VFeRhPt (Pmmm) by r²SCAN → computed VBM–CBM gap 0.00 eV
K4CaU3O12 (Im-3m) by HSE → computed VBM–CBM gap 4.04 eV
BiPaSi2O8 (I-4m2) by HSE → computed VBM–CBM gap 3.53 eV
Sr2CoSbO6 (I4/mmm) by HSE → computed VBM–CBM gap 2.79 eV
MnTi4N5 (I4/m) by HSE → computed VBM–CBM gap 0.00 eV
CoFeP2O7 (P1) by HSE → computed VBM–CBM gap 3.72 eV
CrCo3P4 (Pm) by HSE → computed VBM–CBM gap 0.00 eV
Ag2TeSe2 (C2/m) by HSE → computed VBM–CBM gap 0.00 eV